Ca4GeTe4S (I4) | DFT (PBEsol) | volume: 29.0 Å³ per atom
A15 V3Pd | SOGGA | E_f: -0.16 eV per atom
TiCuSb (I4/mmm), neutral copper vacancy, relative to the pure elements, supercell of 30 atoms | HSE06 hybrid DFT (remark: doubtful: it includes the strain energy of another functional's geometry) | defect formation energy: 0.44 eV
La2ZnIn(110) surface (P4/mmm), thickness t = 8.0 Å | rev-vdW-DF2 | workfunction: 3.37 eV
Mg3HgTeSe3 (R3m) | PET-OMat-S (machine-learned potential) | transverse wave speed cT in a polycrystalline solid: 1.792 km s⁻¹ | Debye characteristic temperature from elastic data: 193.8 K
Sr2Ir3AgGa4 (P-4m2), neutral O interstitial, 30-atom cell, from the pure elements | r2SCAN meta-GGA | defect formation energy: -2.09 eV
LaS2 (Pnma), (100) surface, 4.0 Å film | HSE06 hybrid DFT | ionization potential (IP): 6.70 eV
Nb3GaC2 (P63/mmc) | r2SCAN meta-GGA | mean density of states in a window of roughly ±0.4 eV centred on EF: 0.288 states/eV per atom
Zn4SbPN6 (Cm) | HSE06 hybrid DFT | hole effective mass (harmonic mean over directions): 0.828 m_e | ΔE_mix vs. Cmc21 Zn2PN3 and Cmc21 Zn2SbN3: 19.84 meV/atom
In3Sn (P4/mmm), neutral boron interstitial defect, supercell of 32 atoms | DFT (PBEsol) | mean density of states in a window of roughly ±0.4 eV centred on EF: 0.464 states/eV per atom
omega-phase titanium, substitutional zinc dopant (11-fold site), 1/36 substitution | r2SCAN meta-GGA | lattice parameter a: 4.558 angstrom | c lattice constant: 2.826 angstrom | average distance from the impurity site to the 11 nearest atoms: 2.837 angstrom | change in average atomic volume: -0.371 %
Ta4CoP (P4/mcc), Te substituting for P, 1 in 4 | PET-OMat-S (machine-learned potential) | substitutional energy: 3.76 eV
trirutile-type MgBi2O6, gold at the magnesium position, 1/4 substitution | r²SCAN+rVV10 (remark: doubtful) | total spin moment per cell: 1.038 μB
TiGaF6 (R-3) | r2SCAN meta-GGA | lattice parameter a: 5.057 angstrom | c lattice constant: 13.47 angstrom
Mg4MnSTe4(100) surface (I-4), thickness t = 19.7 Å | DFT (PBEsol) | CBM depth below vacuum: 4.14 eV
BaNi2SnSb (P4/nmm) | r²SCAN+rVV10 | E_f: -0.52 eV per atom